Calculated properties

Compound	Space group	System	Theory	Remark	Formation energy [eV per atom]
V3Ba2O9	P21	-	r2SCAN	-	-2.96
Hf4CuGa	P4/mcc	-	PET-OMat-S (machine-learned potential)	-	-0.23
Pd6Ca8Sr	R-3	-	r2SCAN	-	-0.55
Hg5MgSeTe5	Cm	-	MS1	doubtful: it includes the strain energy of another functional's geometry	-0.36
SnCs2Cl2At2	I4/mmm	-	HSE06	-	-1.54
NdCo2P2	I4/mmm	-	r2SCAN	doubtful: it includes the strain energy of another functional's geometry	-1.00
Ag3Pd2Pt	P-3m1	-	PET-OMat-S (machine-learned potential)	-	-0.03
Al7Ta6	R-3m	-	r2SCAN	-	-0.31
SnIr2U2	P4/mbm	-	PET-OMat-S (machine-learned potential)	-	-0.54
Cr12FeRu2	I4/m	-	TM	doubtful: it includes the strain energy of another functional's geometry	0.11
NiHf4Ge	I422	-	r2SCAN	-	-0.47
CrSnInF6	P3	two-dimensional (2D) nanosheet, 1 ML	vdW-DF	-	-2.42
SrFe2O6	P-31m	-	r2SCAN	doubtful: two programs disagree under PBEsol	-1.75
AgTa2F12	P-1	two-dimensional (2D) nanosheet, 1 ML	rVV10	-	-2.88
Ga6Sr	P4/nbm	-	SevenNet-l3i5 (machine-learned potential)	-	-0.26
Ni9Y2Mg	R3m	-	PBEsol	-	-0.35
Sc3Rh2PdGa3	P-62m	-	r²SCAN+SOC	doubtful: it includes the strain energy of another functional's geometry	-0.91
CoY6Br10	P-1	-	HSE06	-	-1.80
MoCo2Al	P4/mmm	-	rev-vdW-DF2	doubtful: it includes the strain energy of another functional's geometry	-0.32
Cr4N	Fdd2	-	r2SCAN	-	0.10
YbGa	Pm-3m	-	r²SCAN+D3(BJ)	doubtful: it includes the strain energy of another functional's geometry	-0.68
HgInAu5AgMg4	P2/m	-	GAM	-	-0.21
Fe6YSi6	P6/mmm	-	r²SCAN+rVV10	doubtful: it includes the strain energy of another functional's geometry	-0.36
MnNi3Ga	C2/c	-	r2SCAN	doubtful	-0.28